Computed values

r2SCAN run on yttrium tin telluride Y4SnTe3 (Cmmm) finished: width of the hyperbolic energy window = 0.00 eV, CIELAB chroma C*ab = 5, L* value = 64, a* (CIE 1976 L*a*b*) = -2, yellowness (b*) = 4, plasma energy (minimum over polarisation directions) = 4.06 eV
r2SCAN run on NbSeTe (R3m) finished: width of the hyperbolic energy window = 0.31 eV, CIELAB chroma C*ab = 4, L* value = 68, a* (CIE 1976 L*a*b*) = -2, yellowness (b*) = -3, plasma energy (minimum over polarisation directions) = 0.69 eV
r2SCAN run on intermetallic RhZn7 (Fm-3m) finished: width of the hyperbolic energy window = 0.00 eV, CIELAB chroma C*ab = 3, L* value = 82, a* (CIE 1976 L*a*b*) = -1, yellowness (b*) = 3, plasma energy (minimum over polarisation directions) = 6.62 eV
r2SCAN run on intermetallic LaIr (P63/mmc) finished: width of the hyperbolic energy window = 0.00 eV, CIELAB chroma C*ab = 3, L* value = 74, a* (CIE 1976 L*a*b*) = -3, yellowness (b*) = 0.0, plasma energy (minimum over polarisation directions) = 3.18 eV
r2SCAN run on Nb2AlC MAX phase (P63/mmc) finished: width of the hyperbolic energy window = 0.00 eV, CIELAB chroma C*ab = 6, L* value = 72, a* (CIE 1976 L*a*b*) = 6, yellowness (b*) = -2, plasma energy (minimum over polarisation directions) = 2.41 eV
r2SCAN+rVV10 run on ZrCu3Si2 (C2/m) finished: width of the hyperbolic energy window = 0.00 eV, CIELAB chroma C*ab = 2, L* value = 76, a* (CIE 1976 L*a*b*) = -1, yellowness (b*) = 1, plasma energy (minimum over polarisation directions) = 3.76 eV
r2SCAN run on Zr5Rh2 (C2/c) finished: width of the hyperbolic energy window = 0.00 eV, CIELAB chroma C*ab = 5, L* value = 78.7, a* (CIE 1976 L*a*b*) = -1, yellowness (b*) = 5, plasma energy (minimum over polarisation directions) = 1.69 eV
r2SCAN run on calcium nickel germanide CaNiGe2 (Cmcm) finished: width of the hyperbolic energy window = 0.00 eV, CIELAB chroma C*ab = 6, L* value = 70, a* (CIE 1976 L*a*b*) = 5, yellowness (b*) = 4, plasma energy (minimum over polarisation directions) = 3.98 eV
r2SCAN run on MnNi5As (P4/mmm) finished: width of the hyperbolic energy window = 0.00 eV, CIELAB chroma C*ab = 2, L* value = 82, a* (CIE 1976 L*a*b*) = 2, yellowness (b*) = 2, plasma energy (minimum over polarisation directions) = 4.09 eV
r2SCAN+D4 run on intermetallic Rh3Al4 (R-3m) finished: width of the hyperbolic energy window = 0.00 eV, CIELAB chroma C*ab = 3, L* value = 79, a* (CIE 1976 L*a*b*) = -1, yellowness (b*) = 3, plasma energy (minimum over polarisation directions) = 4.51 eV
r2SCAN+rVV10 run on intermetallic La2InBi4 (P-4m2) finished: width of the hyperbolic energy window = 0.56 eV, CIELAB chroma C*ab = 1, L* value = 77, a* (CIE 1976 L*a*b*) = -1, yellowness (b*) = 0.0, plasma energy (minimum over polarisation directions) = 1.28 eV
r2SCAN run on intermetallic Mg8Pb (I4/mmm) finished: width of the hyperbolic energy window = 0.00 eV, CIELAB chroma C*ab = 0.0, L* value = 95, a* (CIE 1976 L*a*b*) = 0.00, yellowness (b*) = 0.0, plasma energy (minimum over polarisation directions) = 6.22 eV
r2SCAN run on Mn7C3 (Pnma) finished: width of the hyperbolic energy window = 0.00 eV, CIELAB chroma C*ab = 1, L* value = 76.6, a* (CIE 1976 L*a*b*) = -1, yellowness (b*) = 1, plasma energy (minimum over polarisation directions) = 1.12 eV
r2SCAN run on lanthanum zinc oxide La4Zn2O (Fd-3m) finished: width of the hyperbolic energy window = 0.00 eV, CIELAB chroma C*ab = 9, L* value = 84.1, a* (CIE 1976 L*a*b*) = -3, yellowness (b*) = 8, plasma energy (minimum over polarisation directions) = 1.11 eV
r2SCAN run on intermetallic Mn2AgZn9 (P4/mmm) finished: width of the hyperbolic energy window = 0.00 eV, CIELAB chroma C*ab = 0.0, L* value = 85.5, a* (CIE 1976 L*a*b*) = 0.00, yellowness (b*) = 0.0, plasma energy (minimum over polarisation directions) = 3.55 eV
r2SCAN run on intermetallic Sc2Zr (C2/m) finished: width of the hyperbolic energy window = 0.00 eV, CIELAB chroma C*ab = 2, L* value = 80, a* (CIE 1976 L*a*b*) = 0.00, yellowness (b*) = -2, plasma energy (minimum over polarisation directions) = 2.13 eV
r2SCAN run on niobium beryllium carbide Nb4BeC2 (Cmcm) finished: width of the hyperbolic energy window = 0.00 eV, CIELAB chroma C*ab = 3, L* value = 76, a* (CIE 1976 L*a*b*) = 2, yellowness (b*) = 2, plasma energy (minimum over polarisation directions) = 2.21 eV
r2SCAN run on intermetallic Y3Ir2In3 (P-62m) finished: width of the hyperbolic energy window = 0.00 eV, CIELAB chroma C*ab = 6, L* value = 80, a* (CIE 1976 L*a*b*) = 0.00, yellowness (b*) = 6, plasma energy (minimum over polarisation directions) = 3.38 eV
r2SCAN run on Zr4CN3 (R-3m) finished: width of the hyperbolic energy window = 0.00 eV, CIELAB chroma C*ab = 57, L* value = 85, a* (CIE 1976 L*a*b*) = 6, yellowness (b*) = 56, plasma energy (minimum over polarisation directions) = 5.99 eV
r2SCAN run on 413 MAX phase AlN3Ti4 finished: width of the hyperbolic energy window = 0.00 eV, CIELAB chroma C*ab = 10, L* value = 84, a* (CIE 1976 L*a*b*) = -1, yellowness (b*) = 10, plasma energy (minimum over polarisation directions) = 1.66 eV
r2SCAN+rVV10 run on HgSn3SbP (P21/m) finished: width of the hyperbolic energy window = 0.00 eV, CIELAB chroma C*ab = 1, L* value = 85, a* (CIE 1976 L*a*b*) = -1, yellowness (b*) = 0.0, plasma energy (minimum over polarisation directions) = 3.08 eV
r2SCAN+rVV10 run on tetradymite-type Hf2PTe2 finished: width of the hyperbolic energy window = 0.45 eV, CIELAB chroma C*ab = 6, L* value = 66, a* (CIE 1976 L*a*b*) = -2, yellowness (b*) = -6, plasma energy (minimum over polarisation directions) = 1.76 eV
r2SCAN run on magnesium nickel iridium boride Mg2NiIr5B2 (P4/mbm) finished: width of the hyperbolic energy window = 0.00 eV, CIELAB chroma C*ab = 4, L* value = 78.8, a* (CIE 1976 L*a*b*) = -1, yellowness (b*) = 4, plasma energy (minimum over polarisation directions) = 2.05 eV
r2SCAN run on yttrium germanide Y3Ge2 (P4/mbm) finished: width of the hyperbolic energy window = 0.00 eV, CIELAB chroma C*ab = 3, L* value = 74, a* (CIE 1976 L*a*b*) = 2, yellowness (b*) = 2, plasma energy (minimum over polarisation directions) = 1.71 eV
r2SCAN run on lanthanum yttrium oxide La2YO3 (P-3m1) finished: width of the hyperbolic energy window = 0.00 eV, CIELAB chroma C*ab = 25, L* value = 88, a* (CIE 1976 L*a*b*) = -9, yellowness (b*) = 24, plasma energy (minimum over polarisation directions) = 4.57 eV
r2SCAN run on intermetallic MnFeCo2 (P4/mmm) finished: width of the hyperbolic energy window = 0.00 eV, CIELAB chroma C*ab = 1, L* value = 78, a* (CIE 1976 L*a*b*) = 1, yellowness (b*) = -1, plasma energy (minimum over polarisation directions) = 4.41 eV
r2SCAN run on A15 Nb3Al (Pm-3n) finished: width of the hyperbolic energy window = 0.00 eV, CIELAB chroma C*ab = 5, L* value = 81, a* (CIE 1976 L*a*b*) = 1, yellowness (b*) = 4, plasma energy (minimum over polarisation directions) = 4.37 eV
r2SCAN run on MnFeAl4 (P4/mmm) finished: width of the hyperbolic energy window = 0.16 eV, CIELAB chroma C*ab = 4, L* value = 76, a* (CIE 1976 L*a*b*) = -2, yellowness (b*) = -3, plasma energy (minimum over polarisation directions) = 0.43 eV
r2SCAN run on nickel platinum silicide Ni7PtSi8 (P-1) finished: width of the hyperbolic energy window = 0.00 eV, CIELAB chroma C*ab = 4, L* value = 76, a* (CIE 1976 L*a*b*) = -3, yellowness (b*) = 3, plasma energy (minimum over polarisation directions) = 4.04 eV
r2SCAN run on ZrNiGa (P-62m) finished: width of the hyperbolic energy window = 0.36 eV, CIELAB chroma C*ab = 2, L* value = 80, a* (CIE 1976 L*a*b*) = 0.00, yellowness (b*) = 2, plasma energy (minimum over polarisation directions) = 0.91 eV
r2SCAN run on bismuth iron oxide Bi5Fe2O12 (C2/m) finished: width of the hyperbolic energy window = 0.13 eV, CIELAB chroma C*ab = 14, L* value = 61, a* (CIE 1976 L*a*b*) = 1, yellowness (b*) = 14, solar absorption efficiency of a flat surface = 73 %
r2SCAN run on intermetallic BaGaBi2 (C2/c) finished: width of the hyperbolic energy window = 0.00 eV, CIELAB chroma C*ab = 3, L* value = 78, a* (CIE 1976 L*a*b*) = -2, yellowness (b*) = -1, plasma energy (minimum over polarisation directions) = 2.06 eV